DFT results

When TiB2 (P6/mmm) is measured, the work function is 4.19 eV. We ran r²SCAN on the (101) surface of TiB2 (titanium diboride) [No. 141] and found that its vacuum work function is 3.20 eV.

When Nb [P6/mmm] is calculated with r²SCAN, the formation energy is 0.17 eV atom⁻¹.

When the (101) surface of Al2Fe2N [No. 115] is calculated with r²SCAN, the surface energy σ is 1.53 J m-2.

When Sn7HfMg8Ag8K8O32 [No. 1] is calculated with HSE, the calculated VBM–CBM gap is 2.79 eV.

We ran r2SCAN+rVV10 on ordered SbTe0.5Se1.5 [No. 11] and found that its B_0 is 25 GPa.

When MgLu2GeO6 [No. 14] is calculated with HSE, the net magnetization is 0.00 μB/atom.

We ran HSE on AgCs2Cl3 [No. 62] and found that its calculated minimum direct band gap is 4.56 eV.

We ran r²SCAN on In2Zr6C [No. 225] and found that its volumetric mass density is 7.04 g/cm^3, its energy relative to competing phases is 72 meV per atom, its E_coh per atom is 5.61 eV atom⁻¹ and its total density of states (TDOS) at E_F is 0.76 per eV per atom.